Calculated properties

* pre-reactive complex for the protonolysis reaction Al(CH3)3 + CH3CH2OH → Al(CH3CH2O)(CH3)2 + CH4 in the gas phase, singlet state: ωB97X-D3(BJ) Al-C distance (bond that the reaction breaks) 1.98 Å, Al-C Mayer bond order (bond that the reaction breaks) 1.02, H-O distance (bond that the reaction breaks) 0.97 Å, H-O Mayer bond order (bond that the reaction breaks) 0.94, Al-O distance (bond that the reaction forms) 2.01 Å, Al-O Mayer bond order (bond that the reaction forms) 0.41
* alpha-alumina, Ca-F pair (Ca_Al–F_O), charge -1, spin 1/2, about C1 symmetry, nucleus: O with 4 Al at 1.86 to 1.98 Å, 1.91 Å from the atom with the most spin: PBEsol on HSE06 geometries (remark: this charge is never the stable one) isotropic ¹⁷O hyperfine coupling a -61.7 MHz, axial ¹⁷O hyperfine coupling b (A∥ = a + 2b) -3.00 MHz, quadrupole coupling eQVzz/h of ¹⁷O 2.23 MHz, net spin on the atom (in its Voronoi cell) 0.029 electrons
* the reaction CH2CCH* → CHCCH* + H* on Mo/Si-terminated tetragonal MoSi2(110): rev-vdW-DF2 (remark: this method missed its lab check) activation barrier from the adsorbed reactant 0.81 eV
* dissociation of adsorbed SiF2I into SiF2* and I* on Si-terminated Mo5Si3(110): harmonic transition-state theory on optB88-vdW//rev-vdW-DF2 (remark: the same calculation in rev-vdW-DF2 missed its lab check on barriers) log10 of the forward rate constant in s⁻¹ (200 °C) 10.1, log10 of the forward rate constant in s⁻¹ (300 °C) 10.5, log10 of the forward rate constant in s⁻¹ (400 °C) 10.8, log10 of the backward rate constant in s⁻¹ (300 °C, per site at unit coverages) 1.4
* orthorhombic Pmc2₁ MgZnO2 with Zr at 1.3×10²¹ cm⁻³ on 6.25% of Zn sites, ordered alloy, periodic array of neutral dopants, at the undoped r2SCAN lattice, site symmetry m: DFT-r2SCAN (remark: not checked against measurements) mean nearest-neighbor distance of Zr 2.038 Å, shortest nearest-neighbor distance of Zr 1.964 Å, longest nearest-neighbor distance of Zr 2.097 Å, displacement of Zr from the lattice site 0.21 Å, mean nearest-neighbor distance of the replaced atom in the undoped host 1.982 Å
* ligand dissociation on Al/Ru-terminated RuAl(110) (*Ru(cyclo[CH2CHCHCHCHCH])(C6H6) → *Ru(C6H6) + *cyclo[CH2CHCHCHCHCH]): harmonic transition-state theory on r2SCAN+rVV10//rev-vdW-DF2 (remark: the same calculation in rev-vdW-DF2 missed its lab check on barriers; the slab's lower magnetic state isn't used) log10 of the backward rate constant in s⁻¹ (300 °C, per site at unit coverages) -1.0
* the aqueous oxidation of the Si-Ge bond of Si(OH)-Ge at a corner of a ten-atom cage cut from silicon and capped with H, as on a (111) face, with Si elsewhere (a cluster model of SiGe) by HO2⁻, 3 further explicit waters, etchant at 1 mol/L, multistep oxidation: LC-ωPBE-D3(BJ)/SMD//B3LYP-D4 (remark: this method missed its lab check; ωB97M-V's barriers for Ge and SiGe are far above those from measured etch rates) Gibbs energy barrier at 25 °C (largest rise from the reactants or any minimum reached first) 64.6 kJ/mol, log10 of the Eyring rate per bond in s⁻¹ (25 °C, 1 mol/L of etchant) 1.5
* bare Ag(111) surface, ordered monolayer of the alcohol C12H26O (R-OH → RO* + ½ H2, R = dodecyl), packing density 4.63 molecules/nm², 1 per supercell: rev-vdW-DF2 (remark: this kind of calculation missed its lab check) monolayer thickness (from the uncoated surface's top atom to the molecules', not counting H) 13.8 Å